{"compound": "tetragonal WO3", "space_group": "No. 129", "system": "neutral hydrogen at an interstitial site (H_i), 32-atom simulation cell, W-rich chemical potentials", "method": "GGA-PBE", "formation energy [eV]": 2.46}
{"compound": "Ge4S2SeTe", "system": "neutral germanium-on-selenium antisite (Ge_Se) in a sheet, 32-atom supercell", "method": "GGA-PBEsol", "computed widest gap near the Fermi level [eV]": 0.512, "computed gap between filled and empty levels [eV]": 0.000}
{"compound": "CsCl-type VMn", "system": "(110) surface plane, 8.1 Å slab", "method": "LDA", "remark": "doubtful", "density of states within about 0.2 eV of the Fermi level [states/eV per atom]": 1.047}
{"compound": "2H-SnS2", "system": "two-dimensional (2D) nanosheet, number of layers: 2", "method": "PBE+D3(BJ)", "mean distance to the nearest neighbour [Å]": 2.585, "height between the outermost atoms [Å]": 8.782, "mean spacing of the layers [Å]": 5.814}
{"compound": "HfZrTi2Se8", "space_group": "No. 10", "system": "phosphorus dopant on a selenium site (P_Se) (site 3 of 4), 1/16 substitution", "method": "LDA", "density of states within about 0.4 eV of the Fermi level [states/eV per atom]": 0.303}
{"compound": "GeBiSb3Te7", "space_group": "P3m1", "system": "neutral Te vacancy (site 2 of 7), 36-atom cell, from the pure elements", "method": "LDA", "remark": "doubtful: it includes the strain energy of another functional's geometry", "formation energy [eV]": 2.01}
{"compound": "Hf3Ti3C2N4", "space_group": "No. 8", "system": "neutral vacancy on the hafnium sublattice (V_Hf) (next to 3 C and 3 N), 36-atom supercell, elemental reference states", "method": "r²SCAN", "formation energy [eV]": 4.65}
{"compound": "Nb2VCN2", "space_group": "No. 139", "method": "PET-OMat-S (machine-learned potential)", "lowest optical phonon at the zone centre (negative if imaginary) [cm⁻¹]": 59.77}
{"compound": "monoclinic Li2SO4", "system": "(100) surface plane, 8.1 Å slab", "method": "r2SCAN+D4", "remark": "doubtful: it includes the strain energy of another functional's geometry", "surface energy [J/m2]": 0.40}
{"compound": "Mo3TlTe3", "space_group": "No. 176", "system": "(0001) surface plane, 9.1 Å slab", "method": "GGA-PBEsol", "ionization potential [eV]": 4.52}
{"compound": "CsKSiF6", "space_group": "F-43m", "system": "(110) surface, 12.1 Å film", "method": "GGA-PBEsol", "ionization potential [eV]": 7.85}
{"compound": "GaAl3AsSb3", "space_group": "No. 160", "system": "neutral vacancy on the antimony sublattice (V_Sb) (next to 1 Al and 3 Ga), 32-atom supercell, elemental reference states", "method": "MACE-MPA-0 (machine-learned potential)", "formation energy [eV]": 2.47}
{"compound": "Ti2Mo2CN", "space_group": "I-4m2", "system": "neutral Mo vacancy, 30-atom cell, from the pure elements", "method": "r²SCAN", "remark": "doubtful: it includes the strain energy of another functional's geometry", "formation energy [eV]": 2.06}
{"compound": "MgCdTe2", "space_group": "No. 156", "method": "r2SCANh", "computed widest gap near the Fermi level [eV]": 2.456, "computed gap between filled and empty levels [eV]": 2.456}
{"compound": "SiGe3C2O4", "space_group": "No. 5", "method": "PBE+D3(BJ)", "shear modulus (Hill average) [GPa]": 53.57, "Young's modulus (Hill average) [GPa]": 127.2, "highest zone-centre vibration of the computed cell [cm⁻¹]": 847.9, "energy of mixing from Ge2CO2 and Si2CO2 in the I-4m2 structure [meV/atom]": -1.809, "Poisson's ratio (Hill average)": 0.187}
{"compound": "Ge2SiC", "space_group": "No. 115", "system": "aluminum dopant on a germanium site (Al_Ge), 1/16 substitution", "method": "r²SCAN", "lattice constant a [Å]": 3.544, "lattice constant c [Å]": 5.207, "mean distance from the doped site to its 4 nearest neighbours [Å]": 2.231, "change in volume per atom [%]": -0.349}
{"compound": "KNaGa2Te4", "space_group": "I422", "method": "GGA-PBEsol", "electron effective mass [m_e]": 0.22}
{"compound": "PtTe2", "space_group": "No. 164", "system": "bismuth dopant on a tellurium site (Bi_Te), 1/18 substitution", "method": "rSCAN", "density of states within about 0.4 eV of the Fermi level [states/eV per atom]": 0.324}
{"compound": "Zn2BiNbN4", "space_group": "No. 6", "system": "lead dopant on a bismuth site (Pb_Bi), at a (010) biaxial strain of -0.75% (ordered structure's axes), site fraction 1/4", "method": "GGA-PBEsol", "lattice constant a [Å]": 5.290, "lattice constant b [Å]": 3.187, "lattice constant c [Å]": 6.142, "mean distance from the doped site to its 5 nearest neighbours [Å]": 2.415, "change in volume per atom [%]": -0.295}
{"compound": "Ba2PtAuAs2", "space_group": "No. 187", "system": "(11-20) surface plane, 8.8 Å slab", "method": "GGA-PBE", "remark": "doubtful: it includes the strain energy of another functional's geometry", "surface energy [J/m2]": 0.64}
{"compound": "WGeSi", "space_group": "No. 107", "system": "(110) surface plane, 9.2 Å slab", "method": "rev-vdW-DF2", "density of states within about 0.2 eV of the Fermi level [states/eV per atom]": 0.601}
{"compound": "ilmenite-type ZnTiO3", "space_group": "No. 148", "method": "LDA", "computed band gap [eV]": 3.05, "experiment": "band gap = 3.06 eV"}
{"compound": "Na2Sr2CS", "space_group": "No. 174", "system": "neutral vacancy on the sodium sublattice (V_Na) (6-fold site), 36-atom supercell", "method": "GGA-PBEsol", "computed gap between filled and empty levels [eV]": 0.000}
{"compound": "ZrTiSi2", "space_group": "Pmn21", "system": "(100) surface, 7.5 Å film", "method": "GGA-PBE", "density of states within about 0.2 eV of the Fermi level [states/eV per atom]": 0.603}
{"compound": "CuO", "space_group": "No. 186", "method": "GGA-PBE", "lattice constant a [Å]": 3.182, "lattice constant c [Å]": 15.84}
{"compound": "TiTaRu2Al2", "space_group": "Pmm2", "method": "PET-OMat-S (machine-learned potential)", "shear modulus (Hill average) [GPa]": 80.47, "Young's modulus (Hill average) [GPa]": 209.4}
{"compound": "Zr5Al2C3", "space_group": "C2/m", "method": "RPBE", "density of states within about 0.4 eV of the Fermi level [states/eV per atom]": 0.343}
{"compound": "InGaSe2", "space_group": "Pm", "system": "sheet, 2 layers", "method": "PBE+D3(BJ)", "computed smallest direct gap [eV]": 1.246}
{"compound": "ε-Cu3Sn", "space_group": "Pmmn", "system": "(100) surface, 4.3 Å film", "method": "LDA", "density of states within about 0.2 eV of the Fermi level [states/eV per atom]": 0.492}
{"compound": "anti-ThCr2Si2-type La2BiO2", "system": "(101) surface plane, 3.9 Å slab", "method": "GGA-PBE", "surface energy [J/m2]": 0.78}
{"compound": "TiRu2IrO8", "space_group": "No. 35", "method": "LAK", "density of states within about 0.4 eV of the Fermi level [states/eV per atom]": 0.479}
{"compound": "SnGeBi4Te8", "space_group": "No. 8", "system": "two-dimensional (2D) nanosheet, layer count 1", "method": "PBE0@PBE", "remark": "doubtful", "electron affinity [eV]": 4.47}